Calculated properties

ZrSe (space group Pnma, no. 62); r²SCAN; average Bader volume of Zr: 16.0 Å^3; average Bader volume of Se: 25.1 Å^3
TbHg$_3$ (space group P6$_3$/mmc, no. 194); r²SCAN; Bader partial charge averaged over Tb sites: 1.63 e; Bader partial charge averaged over Hg sites: -0.54 e